When Bi5AsSb2Se4Te8 (Pm) is calculated with rev-vdW-DF2 (remark: doubtful: the cells may differ in a second way, such as a distortion that only some of them made, so their differences needn't come from the stated change), the energy of mixing from Bi3SbSe2Te4 and As3SbSe2Te4 in the R3m structure is 8.971 meV/atom.
When monoclinic BiAs2SbSe2Te4 (Pm) is calculated with LDA (remark: doubtful: it includes the strain energy of another functional's geometry), the energy of mixing from Bi3SbSe2Te4 and As3SbSe2Te4 in the R3m structure is 22.97 meV/atom.